Computed values

Measurements on Zr2SnC (P63/mmc) find a = 3.36, c = 14.6 Å. According to DFT (r2SCAN), Zr$_{2}$SnC MAX phase has a length of lattice vector a of 3.375 Å and a c lattice constant of 14.659 Å.

Experimentally, Tl2S (R3) has a = 12.12, c = 18.175 Å (carlinite). According to DFT-PBEsol, Tl2S in R3 has a length of lattice vector a of 12.141 Å and a c lattice constant of 17.947 Å.